Simulation summary

[HSE06-D3(BJ)//r2SCAN+rVV10 with a ωB97M-V cluster correction] α-quartz SiO2(0001) slab at a geminal hydroxyl coverage of 9.7 OH/nm², etch step (*O)Si(OH)3 + HF(g) → *OH + SiF(OH)3(g) (HF breaking the last Si-O back bond; once the site has reacted with 1 H2O), periodic slab with a lateral area of 1.44 nm² (remark: not checked against measurements): energy of adsorption before reaction (negative = favourable) = -0.27 eV, energy of the separated products relative to the separated reactants = 0.41 eV, energy of the adsorbed products relative to the separated reactants = -0.77 eV, E_des of the gaseous product = 1.18 eV
[HSE06-D3(BJ)//r2SCAN+rVV10] clean Si(001)-2×1, reaction SnH4(g) → SnH3* + H* (dissociative adsorption) at neighbouring atoms of two dimers in one row (bare Si and bare Si), 2.36 nm² cell (remark: not checked against measurements): ΔE_ads before reaction (negative if bound) = -0.82 eV
[ωB97M-V//r2SCAN+rVV10] H-terminated Si0.5Ge0.5(100)-(2×1) with one H per dimer atom, reaction Si-H* + ZrCl4 → Si-ZrCl3* + HCl (ligand exchange on a hydrogen-ended surface), 1.22 nm² slab cell (remark: not checked against measurements; one random arrangement of the alloy): ΔE_ads before reaction (negative if bound) = -0.63 eV, overall reaction energy, from separated reactants to separated products = 1.33 eV, reaction energy ΔE, separated reactants → adsorbed products (before desorption) = 0.94 eV, energy required to desorb the gaseous product = 0.39 eV